Computed values

crystal & space group & functional & result \\
\hline
SnGe$_8$Si$_3$ & Pmm2, orthorhombic & PET-MAD-S 1.6 (machine-learned potential) & VRH shear modulus G 39.45 GPa; isotropic Young's modulus in the Voigt–Reuss–Hill (VRH) scheme 98.85 GPa; Poisson's ratio (Hill) 0.253; Vickers hardness H$_V$ from an empirical formula 5.957 GPa; polycrystalline P-wave velocity 5.035 km/s; polycrystalline transverse sound velocity 2.896 km/s \\
Sr2ScSbO6 & C2/m & SevenNet-l3i5 (machine-learned potential) & VRH shear modulus G 71.86 GPa; isotropic Young's modulus in the Voigt–Reuss–Hill (VRH) scheme 183.9 GPa; Poisson's ratio (Hill) 0.280; polycrystalline P-wave velocity 6.591 km/s; polycrystalline transverse sound velocity 3.646 km/s; θ$_D$ from elastic constants 508.5 K \\